an optimally tuned hybrid with spin-orbit coupling predicts that BiScSnO6 in #150 has a calculated band gap of 3.2 eV. DD-r²SCANH with spin-orbit coupling gives orthorhombic CaSnO3 a calculated band gap of 5.5 eV. As measured, it has an optical gap of 4.44 eV (perovskite). r²SCAN+rVV10 gives Y2ZnTe4 in #62 a calculated band gap of 1.3 eV. r²SCAN gives PdIn in #12 a calculated band gap of 0.0 eV. Experiment gives PdIn (B2, Pm-3m) a band gap of 0 eV (a metal, no gap). HSE gives KLiDy2Mo4O16 in C2/c (remark: 4f levels left out) a calculated band gap of 4.6 eV. HSEsol gives Mg12Cd5InSe6S12 in Cm a calculated band gap of 1.0 eV. HSE predicts that BaNbF7 in #205 has a calculated band gap of 7.2 eV. HSE gives NbIrSn in F-43m a calculated band gap of 1.3 eV. HSEsol gives HfNI in Pmmn a calculated band gap of 2.5 eV. HSE gives Zn3CoSe4 in #26 a calculated band gap of 2.8 eV. DD-RSH-CAM with spin-orbit coupling gives ScSBr in #59 a calculated band gap of 3.9 eV. HSE gives Cs2CaCl4 in #139 a calculated band gap of 6.4 eV. HSE06 with spin-orbit coupling predicts that CuHgBeAlTe4 in I-4 has a calculated band gap of 1.6 eV. HSE gives CuScTi2N4 in #164 a calculated band gap of 1.7 eV. HSE predicts that Cu2TiO3 in P63/mmc (no spin) has a calculated band gap of 3.8 eV. HSE gives ZnAlAsS in #31 a calculated band gap of 2.5 eV. DD-RSH-CAM with spin-orbit coupling gives chalcopyrite CuAlTe2 a calculated band gap of 2.4 eV. Measurements on it find a band gap of 2.06 eV (chalcopyrite, 300 K). HSEsol gives Cs2ThSe3 in #11 a calculated band gap of 2.7 eV. HSE gives Ag7Ga8RuTe4S12 in P1 a calculated band gap of 1.3 eV. HSE gives Sr2TeS in #166 a calculated band gap of 2.4 eV. HSE gives Sr4SnO6 in #167 a calculated band gap of 4.8 eV. r²SCAN+rVV10 predicts that Y6In3O2 in #139 has a calculated band gap of 0.0 eV. r²SCAN0 gives Mg15ZnO16 in #216 a calculated band gap of 6.1 eV. HSE predicts that β-Bi2Ti4O11 has a calculated band gap of 3.5 eV. In the lab, Bi2Ti4O11 (monoclinic, C2/c) shows an optical gap of 3.24 eV (powder, UV-Vis diffuse reflectance). GGA-PBEsol predicts that palmierite-type Ba3Nb2O8 has a calculated band gap of 4.5 eV. HSE predicts that ScHf6N9 in #162 has a calculated band gap of 2.4 eV. HSE gives Sc2Sn5O13 in P-1 a calculated band gap of 3.7 eV. HSEsol gives chalcopyrite MgSiP2 a calculated band gap of 1.8 eV. In the lab, it shows a band gap of 2.03 eV (chalcopyrite, 298 K, pseudodirect, E perpendicular to c, photoconductivity). HSE gives Cs2BaO2 in #166 a calculated band gap of 2.4 eV. HSE gives Cu2NiAlS4 in #7 a calculated band gap of 0.1 eV. DD-r²SCANH predicts that antifluorite Li2O has a calculated band gap of 8.8 eV. As measured, it has a band gap of 8.0 eV (single crystal). HSE predicts that Cs11Sb3O13 in #1 has a calculated band gap of 2.1 eV.